Simulation summary

adsorption structure of W(CO)6 on dehydrated a-SiO2 bearing 1.4 free OH nm⁻² and strained, surface-exposed silicon atoms (0.69 intact molecules per nm²) was studied in ωB97M-V//r2SCAN+rVV10 (remark: the same calculation in r2SCAN+rVV10 missed its lab check; one small patch, and a learned potential made the glass; the surface is metastable, as it has a lower form), where its binding energy to the surface (negative if bound) equals -0.72 eV.
Within HSE06-D3//r2SCAN+rVV10, SiHMe3 adsorbed on amorphous Al2O3 with 7.2 OH per nm² (0.90 intact molecules per nm²) (remark: not checked against measurements; one small patch, and a learned potential made the glass; the surface is metastable, as it has a lower form) is found to have a binding energy to the surface (negative if bound) of -0.69 eV.
HCOOH adsorbed on Ru(10-11) was studied in r2SCAN+rVV10//rev-vdW-DF2 (remark: the same calculation in rev-vdW-DF2 missed its lab check), where its ΔE_ads (negative for stable adsorption) equals -1.36 eV and its formation energy taking H2O(g), CH4(g) and H2(g) as reference states equals 0.90 eV.
SiCl4/Si(100)-(2×1)-Br (one Br bonded to each dimer atom) (0.85 intact molecules per nm²) was studied in HSE06-D3//r2SCAN+rVV10 (remark: not checked against measurements), where its binding energy to the surface (negative if bound) equals -0.39 eV.
Within r2SCAN+rVV10, the TaCl5/monoclinic HfO2(-111) adsorption system, bare surface (0.76 intact molecules per nm²) (remark: not checked against measurements) is found to have a binding energy to the surface (negative if bound) of -3.50 eV.
CH3F adsorbed on Mo(110) was studied in optB88-vdW//rev-vdW-DF2 (remark: the same calculation in rev-vdW-DF2 missed its lab check), where its ΔE_ads (negative for stable adsorption) equals -0.38 eV and its formation energy taking CH4(g), HF(g) and H2(g) as reference states equals 0.69 eV.